Calculations on MoNi<sub>6</sub>Sb (Pmm2) with r2SCAN meta-GGA (remark: metallic, and in good metals electrons carry most of the heat) yield a bulk over shear modulus of 2.89, a longitudinal sound speed of 5.70 km/s, a transverse sound speed of 2.77 km/s, a mean sound speed of 3.11 km/s, a Debye temperature of 405 K and a minimum lattice thermal conductivity of 1.2 W/(m K).
With r2SCAN meta-GGA, we obtain for Co<sub>2</sub>Pd<sub>2</sub>Zr<sub>7</sub> (Imm2) a field gradient Vzz (Co) of 6.00 ×10²¹ V/m², a field gradient's asymmetry (Co) of 0.35, a quadrupole coupling size (Co) of 61.0 MHz and a highest NQR line (Co) of 12.9 MHz.
Calculations on BaCuSbSn (Cmcm) with r²SCAN+rVV10 yield a states at Fermi level with spin-orbit coupling of 0.37 per eV per atom.
With r2SCAN meta-GGA, we obtain for AsBa<sub>5</sub>Ga<sub>5</sub> (P-6m2) a plasma frequency of 1.25 eV, a rms Fermi velocity of 2.83 ×10⁵ m/s, a resistivity times mean free path of 94.2 ×10⁻¹⁶ Ω m², a lowest plasma frequency of 1.11 eV, a highest plasma frequency of 1.31 eV and a resistivity times mean free path along best axis of 88.1 ×10⁻¹⁶ Ω m².
With r²SCAN+rVV10 shifted to the HSE06 gap, we obtain for BaGdCuSe2S (Cmcm) a refractive index at 589 nm (along a) of 2.77, a refractive index at 589 nm (along b) of 2.69 and a refractive index at 589 nm (along c) of 2.75.
With r2SCAN meta-GGA, we obtain for CuPtSc (Cmcm) an interband ε2 (3 eV) of 14 and an interband ε2 (5 eV) of 11.
With r2SCAN meta-GGA, we obtain for Y2RhGa6 (P-3m1) a reflectance (450 nm) of 55 %, a reflectance (550 nm) of 53 %, a reflectance (633 nm) of 57 % and a reflectance (650 nm) of 58 %.
With HSE06 hybrid DFT, we obtain for F<sub>5</sub>H<sub>8</sub>N<sub>2</sub>Ti (Pnma) a theoretical band gap of 3.35 eV.
Calculations on BrH<sub>12</sub>N<sub>7</sub>P<sub>2</sub> (P-1) with r²SCAN+rVV10 yield an electron mass (at 3° from a) of 0.46 m_e, an electron mass (at 10° from [1−11]) of 0.47 m_e and an electron mass (at 21° from [011]) of 0.51 m_e.
With r²SCAN+U, we obtain for Mn5Cr(PO4)6 (P1) a field gradient Vzz (Cr) of 1.50 ×10²¹ V/m², a field gradient's asymmetry (Cr) of 0.41, a quadrupole coupling size (Cr) of 5.42 MHz and a highest NQR line (Cr) of 2.79 MHz.
With r2SCAN meta-GGA, we obtain for Rb<sub>4</sub>SiTe<sub>4</sub> (P4<sub>2</sub>/nmc) a r2SCAN gap without the coupling of 2.01 eV.
With r²SCAN+rVV10, we obtain for Fr2NbBr4Cl2 (I4/mmm) a distance to the next valence band of its spin of 1.53 eV.